Simulation summary

r2SCAN meta-GGA run on Cd2FeV2O8 (space group Cmce) finished: magnetic moment = 0.31 Bohr magnetons per atom
DFT (PBEsol) run on AgCu2Al (space group Imm2) finished: average volume per atom = 13.4 Å^3/atom
DFT-LDA run on ordered NaMg0.5Zn0.5As (space group P-4m2), -2% biaxial strain parallel to (001) finished: wavenumber of the lowest-lying optical phonon at the Brillouin zone centre (negative if imaginary) = 107.0 cm⁻¹
r2SCAN meta-GGA run on InAuAlAs3 (space group Cm) finished: mean distance between the gold site and the 4 closest atoms = 2.507 angstrom
DFT (PBE) run on Ga2AlPAs2 (space group P3m1), +2.4% strain along [0001], no Poisson relaxation (remark: doubtful) finished: direction-averaged optical dielectric constant = 11.94
DFT (PBEsol) run on FeZn3C4 (space group Immm), at 12 GPa finished: theoretical bandgap energy = 0.00 eV
DFT (PBEsol) run on Co2PtNi2 (space group R-3m), +1.6% biaxial strain parallel to (0001) finished: ε⊥ (normal to the (0001) plane) = -0.977 %
RPBE run on TiSeTe (space group P-3m1) (remark: doubtful: it includes the strain energy of another functional's geometry) finished: ΔHf = -0.73 eV per atom
SevenNet-0 (machine-learned potential) run on TlAlZr2O6 (space group Amm2) finished: wavenumber of the lowest-lying optical phonon at the Brillouin zone centre (negative if imaginary) = 37.20 cm⁻¹
PBE+D3(BJ) run on In4TeSe2S (space group P3m1), P3m1 order with 12% unlike pairs finished: average volume per atom = 30.0 Å^3/atom
MACE-MPA-0+D3(BJ) (machine-learned potential) run on Ga2Al3P2As3 (space group R3m) finished: elastic tensor component C44 = 34.11 GPa
DFT (PBEsol) run on ordered Hf0.5Ti0.5O2 (space group C2/m), uniaxially strained by -1.5% along [010] finished: me* = 0.80 m_e